PBEsol predicts that La2CoNiC [P4/mmm] (remark: without LO-TO splitting) has a highest zone-center phonon of 843 cm-1.

r2SCAN gives MgHg3Se4 [Pc] a formation energy of -0.54 eV/atom.

LDA predicts that Ca5Tl4Sn [P4/mmm] has a density of states within about 0.2 eV of the Fermi level of 0.519 states/eV per atom.

r2SCAN+rVV10 predicts that L12 VRh3 (ε_biax = +0.8% in the (001) plane) has a mean Fermi velocity of 5.061 10⁵ m/s, an energy relative to the unstrained cell of 2.427 meV/atom and a mean in-plane stress, positive in tension of 3.672 GPa.

r2SCAN gives RuRh [P-3m1] a lattice constant a of 2.708 Å, a lattice constant c of 17.23 Å, a density of 12.38 g/cm³, a mean distance to the nearest neighbour of 2.644 Å, a shortest distance from Ru to its first shell of neighbours of 2.622 Å and a longest distance from Ru to its first shell of neighbours of 2.708 Å.

LDA predicts that Mn5Fe4Rh [P4/mmm] has a density of states within about 0.2 eV of the Fermi level of 1.273 states/eV per atom, a spin polarisation near the Fermi level of 53.50 % and a largest spin moment on one atom of 2.312 μB.

PET-OMat-S (machine-learned potential) gives CoAg2Sn4 [C2/m] a shear modulus (Hill average) of 30.16 GPa, a Young's modulus (Hill average) of 79.16 GPa, a Poisson's ratio (Hill average) of 0.312, a longitudinal speed of sound in a polycrystal of 3.670 km/s, a transverse speed of sound in a polycrystal of 1.918 km/s and an elastic Debye temperature of 229.1 K.

HSE06 predicts that orthorhombic PdSi has a density of states within about 0.2 eV of the Fermi level of 0.239 states/eV per atom, a shear modulus (Hill average) of 60.08 GPa, a Young's modulus (Hill average) of 160.9 GPa, a Poisson's ratio (Hill average) of 0.339, a longitudinal speed of sound in a polycrystal of 5.684 km/s and a transverse speed of sound in a polycrystal of 2.804 km/s.

PBEsol gives Ca2Au2Ag3 [C2/m] a calculated band gap of 0.00 eV.

r2SCAN predicts that Ca4As2HBr [R3m] (R3m order with 20% unlike pairs) has a volume of 26.0 Å³/atom.

HSE06 predicts that AlN (under +3.38% shear between [11-20] and [1-100]) has an electron effective mass of 0.30 m_e.

r2SCAN gives NaFeAlH6 [P312] (ε_biax = +1.5% in the (0001) plane) a calculated band gap of 1.59 eV.